Computed values

* clean tungsten (110) surface, ordered monolayer of the alkyne C14H26 (R-C≡CH → RCC* + ½ H2, R = dodecyl), areal density 4.04 nm⁻², 2-molecule supercell: rev-vdW-DF2 number of gauche bonds in the tails 0 per cell, mean number of bonds to the surface 6 per molecule, mean bond length from the molecule's C to the surface's W 2.22 Å
* (0001)-oriented α-Al2O3 with a hydroxylated surface (15.3 bridging OH sites/nm²), ordered monolayer of the silanetriol C11H26O4Si (O-H* + R-Si(OH)3 → O-Si(OH)2R* + H2O, R = 11-hydroxyundecyl), areal density 5.11 nm⁻², 1-molecule supercell: rev-vdW-DF2 (remark: the silanes aren't cross-linked) number of gauche bonds in the tails 0 per cell, mean number of bonds to the surface 1 per molecule, bond length from the molecule's Si to the surface's O 1.66 Å
* clean TiN(100) surface, ordered monolayer of the thiol C4H10S (R-SH → RS* + ½ H2, R = butyl), areal density 3.74 nm⁻², 1-molecule supercell: rev-vdW-DF2 number of gauche bonds in the tails 0 per cell, mean number of bonds to the surface 2 per molecule, mean bond length from the molecule's S to the surface's Ti 2.63 Å
* clean (001) surface of monoclinic WO3, ordered monolayer of the carboxylic acid C11H5F17O2 (R-COOH → RCOO* + H*, R = 1H,1H,2H,2H-perfluorodecyl, H* on a surface anion), areal density 1.84 nm⁻², 1-molecule supercell: rev-vdW-DF2 (remark: protons moved, so the layer isn't quite the equation's product) number of gauche bonds in the tails 0 per cell, mean number of bonds to the surface 1 per molecule, bond length from the molecule's O to the surface's W 2.23 Å
* clean copper (100) surface, ordered monolayer of the sulfonic acid C18H38O3S (R-SO3H → RSO3* + ½ H2, R = octadecyl), areal density 3.94 nm⁻², 1-molecule supercell: rev-vdW-DF2 number of gauche bonds in the tails 0 per cell, mean number of bonds to the surface 3 per molecule, mean bond length from the molecule's O to the surface's Cu 2.08 Å
* bare monoclinic HfO2(001), ordered monolayer of the sulfonic acid C18H38O3S (R-SO3H → RSO3* + H*, R = octadecyl, H* on a surface anion), 3.79 molecules per nm², 1 per cell: rev-vdW-DF2 number of gauche bonds in the tails 0 per cell, mean number of bonds to the surface 3 per molecule, mean bond length from the molecule's O to the surface's Hf 2.36 Å
* clean cobalt (0001) surface, ordered monolayer of the carboxylic acid C12H24O2 (R-COOH → RCOO* + ½ H2, R = undecyl), areal density 4.76 nm⁻², 1-molecule supercell: rev-vdW-DF2 number of gauche bonds in the tails 0 per cell, mean number of bonds to the surface 2 per molecule, mean bond length from the molecule's O to the surface's Co 1.98 Å
* clean ruthenium (0001) surface, ordered monolayer of the phosphonic acid C12H27O3P (R-PO(OH)2 → RPO3* + H2, R = dodecyl), areal density 3.97 nm⁻², 1-molecule supercell: rev-vdW-DF2 number of gauche bonds in the tails 0 per cell, mean number of bonds to the surface 3 per molecule, mean bond length from the molecule's O to the surface's Ru 2.05 Å
* bare Mo(110), ordered monolayer of the thiol C12H26S (R-SH → RS* + ½ H2, R = dodecyl), 4.09 molecules per nm², 2 per cell: rev-vdW-DF2 number of gauche bonds in the tails 0 per cell, mean number of bonds to the surface 3.5 per molecule, mean bond length from the molecule's S to the surface's Mo 2.52 Å
* α-quartz SiO2(0001) slab with a geminal hydroxyl coverage of 9.7 OH/nm², ordered monolayer of the silanetriol C6H7F9O3Si (O-H* + R-Si(OH)3 → O-Si(OH)2R* + H2O, R = 1H,1H,2H,2H-perfluorohexyl), areal density 2.44 nm⁻², 1-molecule supercell: rev-vdW-DF2 (remark: the silanes aren't cross-linked) number of gauche bonds in the tails 0 per cell, mean number of bonds to the surface 1 per molecule, bond length from the molecule's Si to the surface's O 1.70 Å
* bare wurtzite ZnO(10-10), ordered monolayer of the thiol C10H5F17S (R-SH → RS* + H*, R = 1H,1H,2H,2H-perfluorodecyl, H* on a surface anion), 2.98 molecules per nm², 1 per cell: rev-vdW-DF2 number of gauche bonds in the tails 0 per cell, mean number of bonds to the surface 2 per molecule, mean bond length from the molecule's S to the surface's Zn 2.40 Å
* clean anatase TiO2(101) surface, ordered monolayer of the phosphonic acid C11H25O3P (R-PO(OH)2 → RPO3H* + H*, R = undecyl, H* on a surface anion), areal density 3.45 nm⁻², 2-molecule supercell: rev-vdW-DF2 number of gauche bonds in the tails 0 per cell, mean number of bonds to the surface 1.5 per molecule, mean bond length from the molecule's O to the surface's Ti 2.00 Å